{"compound": "GaF3(01-12) at its fivefold site", "system": "reaction Ga(N2H4)* + N2H4(g) → Ga(N2H4)2* at a top Ga atom (originally bonded to 5 F), 2.01 nm² cell", "method": "ωB97M-V//r2SCAN+rVV10", "remark": "not checked against measurements; a state may be metastable", "reaction energy of the ligand's uptake [eV]": -1.58}
{"compound": "amorphous SiO2 with 1.4 free OH per nm²", "system": "reaction Si(acnac)2* + Hacnac(g) → Si(acnac)3* + H* (on O) (acnac = 4-iminopent-2-en-2-olate) at a top Si atom (originally bonded to 4 O), 1.45 nm² cell", "method": "rev-vdW-DF2//r2SCAN+rVV10", "remark": "not checked against measurements; a state is an ion pair, not a neutral adsorbed molecule; a state may be metastable; another Si also takes a fifth neighbour, which the equation doesn't show; crowded by its periodic images; one patch of a glass that a learned potential made; the site is in a strained three-membered ring; the surface is metastable, as it has a lower form", "reaction energy of the ligand's uptake [eV]": -1.41}
{"compound": "ScF3(100) at its fivefold site", "system": "reaction Sc(OiPr)* + F* + iPrOH(g) → Sc(OiPr)2* + HF(g) at a top Sc atom (originally bonded to 5 F), 1.62 nm² cell", "method": "rev-vdW-DF2//r2SCAN+rVV10", "remark": "not checked against measurements; a state may be metastable; includes a rearrangement of the surface", "reaction energy of the ligand's uptake [eV]": 0.53}
{"compound": "beta-ZrF4 (100)", "system": "reaction Zr* + F* + H2O(g) → Zr(OH)* + HF(g) at a top Zr atom (originally bonded to 6 F), 1.54 nm² cell", "method": "RPBE//r2SCAN+rVV10", "remark": "not checked against measurements", "reaction energy of the ligand's uptake [eV]": 0.34}
{"compound": "adsorbate-free rutile-type TiO2(110)", "system": "reaction Ti(acnac)2* + Hacnac(g) → Ti(acnac)3* + H* (on O) (acnac = 4-iminopent-2-en-2-olate) at a top Ti atom (originally bonded to 5 O), 1.15 nm² cell", "method": "RPBE//r2SCAN+rVV10", "remark": "not checked against measurements; a state may be metastable; crowded by its periodic images; sensitive to the slab's thickness", "reaction energy of the ligand's uptake [eV]": 1.34}
{"compound": "MnCl2(10-14) surface", "system": "reaction Mn* + Cl* + CH3COOH(g) → Mn(CH3COO)* + HCl(g) at a top Mn atom (originally bonded to 5 Cl), 1.58 nm² cell", "method": "HSE06-D3(BJ)//r2SCAN+rVV10", "remark": "not checked against measurements", "reaction energy of the ligand's uptake [eV]": 0.15}
{"compound": "fluorinated monoclinic HfO2(-111), with 18.3 F per nm²", "system": "reaction Hf* + PEt3(g) → Hf(PEt3)* at a top Hf atom (originally bonded to 6 F; already out on the surface, 6.3 Å from its lattice site), in a rebuilt form of the surface, 1.31 nm² cell", "method": "RPBE//r2SCAN+rVV10", "remark": "not checked against measurements; the surface has many rebuilt forms, and lower ones may exist; the surface is metastable, as it has a lower form", "reaction energy of the ligand's uptake [eV]": -0.31}
{"compound": "YF3(010) with one added YF3 unit", "system": "reaction Y* + F* + Hacac(g) → Y(acac)* + HF(g) at the added Y atom (originally bonded to 6 F), 1.66 nm² cell", "method": "HSE06-D3(BJ)//r2SCAN+rVV10", "remark": "not checked against measurements", "reaction energy of the ligand's uptake [eV]": -0.48}
{"compound": "amorphous HfF4", "system": "reaction Hf(NMe2)2* + F* + Ga(NMe2)3(g) → Hf(NMe2)3* + GaF(NMe2)2(g) at a top Hf atom (originally bonded to 6 F), 1.39 nm² cell", "method": "ωB97M-V//r2SCAN+rVV10", "remark": "not checked against measurements; a state may be metastable; one site of one small amorphous model", "reaction energy of the ligand's uptake [eV]": 0.35}
{"compound": "α-AlF3(01-12) at its sixfold site", "system": "reaction Al* + F* + Al(CH3)3(g) → Al(CH3)* + AlF(CH3)2(g) at a top Al atom (originally bonded to 6 F), 1.92 nm² cell", "method": "r2SCAN+rVV10", "remark": "not checked against measurements", "reaction energy of the ligand's uptake [eV]": 0.00}
{"compound": "BaF2(111) surface", "system": "reaction Ba(CO)* + CO(g) → Ba(CO)2* at a top Ba atom (originally bonded to 7 F), 1.48 nm² cell", "method": "rev-vdW-DF2//r2SCAN+rVV10", "remark": "not checked against measurements; a state may be metastable", "reaction energy of the ligand's uptake [eV]": -0.10}
{"compound": "HfF4(100) carrying one additional HfF4 formula unit", "system": "reaction HfI2* + F* + SiI4(g) → HfI3* + SiFI3(g) at the added Hf atom (originally bonded to 6 F), 1.52 nm² cell", "method": "r2SCAN+rVV10", "remark": "not checked against measurements", "reaction energy of the ligand's uptake [eV]": -0.10}
{"compound": "clean Y2O3(111), bixbyite (D5_3) structure", "system": "reaction YCl3* + pyridine(g) → YCl3(py)* (py = pyridine) at a top Y atom (originally bonded to 5 O), 1.94 nm² cell", "method": "RPBE//r2SCAN+rVV10", "remark": "not checked against measurements; a state may be metastable", "reaction energy of the ligand's uptake [eV]": -0.12}
{"compound": "rutile SnO2(110) fluorinated to a coverage of 9.3 F atoms/nm²", "system": "reaction Sn(tfac)* + F* + Htfac(g) → Sn(tfac)2* + HF(g) (tfac = trifluoroacetylacetonate) at a top Sn atom (originally bonded to 5 O and 1 F), 1.29 nm² cell", "method": "rev-vdW-DF2//r2SCAN+rVV10", "remark": "not checked against measurements; a state may be metastable; sensitive to the slab's thickness", "reaction energy of the ligand's uptake [eV]": 1.75}
{"compound": "CuBr(110)", "system": "reaction Cu* + Br* + HCl(g) → CuCl* + HBr(g) at a top Cu atom (originally bonded to 3 Br), 1.78 nm² cell", "method": "RPBE//r2SCAN+rVV10", "remark": "not checked against measurements; the whole slab distorted, so it may not be the real surface", "reaction energy of the ligand's uptake [eV]": 0.19}
{"compound": "fluorinated α-Al2O3(0001), with 10.2 F per nm²", "system": "reaction Al(Me2amd)2* + F* + H(Me2amd)(g) → Al(Me2amd)3* + HF(g) (Me2amd = N,N'-dimethylacetamidinate) at a top Al atom (originally bonded to 3 F and 3 O), in a rebuilt form of the surface, 1.37 nm² cell", "method": "ωB97M-V//r2SCAN+rVV10", "remark": "not checked against measurements; a state may be metastable; the surface has many rebuilt forms, and lower ones may exist", "reaction energy of the ligand's uptake [eV]": 1.12}
{"compound": "CdF2(111)", "system": "reaction CdCl* + F* + SiCl4(g) → CdCl2* + SiFCl3(g) at a top Cd atom (originally bonded to 7 F), 1.50 nm² cell", "method": "RPBE//r2SCAN+rVV10", "remark": "not checked against measurements", "reaction energy of the ligand's uptake [eV]": -0.94}
{"compound": "CoCl2(10-14) carrying one additional CoCl2 formula unit", "system": "reaction Co(PEt3)* + PEt3(g) → Co(PEt3)2* at the added Co atom (originally bonded to 4 Cl), 1.49 nm² cell", "method": "RPBE//r2SCAN+rVV10", "remark": "not checked against measurements; another spin state is close in energy; its electronic state is in doubt", "reaction energy of the ligand's uptake [eV]": -0.20}
{"compound": "fivefold site of FeF3(01-12)", "system": "reaction Fe(CH3)* + F* + Al(CH3)3(g) → Fe(CH3)2* + AlF(CH3)2(g) at a top Fe atom (originally bonded to 5 F), 1.33 nm² cell", "method": "r2SCAN+rVV10", "remark": "not checked against measurements; a state may be metastable; its electronic state is in doubt", "reaction energy of the ligand's uptake [eV]": -0.10}
{"compound": "beta-PbF2 (111)", "system": "reaction Pb* + F* + SiH4(g) → PbH* + SiH3F(g) at a top Pb atom (originally bonded to 7 F), 1.35 nm² cell", "method": "RPBE//r2SCAN+rVV10", "remark": "not checked against measurements; may include a rearrangement of the surface", "reaction energy of the ligand's uptake [eV]": 1.63}